Computed values

PBEsol predicts that Cd4RhCu (I422) has a lowest optical phonon at the zone centre (negative if imaginary) of 66.64 cm⁻¹.
HSE06 predicts that F2 Mn2 O1 S2 Sr2 (No. 139) has a lowest optical phonon at the zone centre (negative if imaginary) of 59.15 cm⁻¹.
HSE06+D3(BJ) predicts that ZrSSe (P63mc) has a lowest optical phonon at the zone centre (negative if imaginary) of 27.47 cm⁻¹.
r2SCAN+D3(BJ) predicts that Se6 Ti2 Zr1 (No. 148) has a lowest optical phonon at the zone centre (negative if imaginary) of 73.41 cm⁻¹.
HSE06 predicts that La1 Ni1 Si2 (No. 166) (keeping the SrNiSi2 lattice) has a lowest optical phonon at the zone centre (negative if imaginary) of 118.4 cm⁻¹.
r2SCAN predicts that Bi1 In1 O2 (No. 194) has a lowest optical phonon at the zone centre (negative if imaginary) of 35.70 cm⁻¹.
SG4 gives Mg2 Na1 P2 Rb1 (No. 99) a lowest optical phonon at the zone centre (negative if imaginary) of 85.76 cm⁻¹.
r2SCAN gives Cu3AsS4 (P-43m) (+1% uniaxial strain along [110]) a lowest optical phonon at the zone centre (negative if imaginary) of 78.07 cm⁻¹.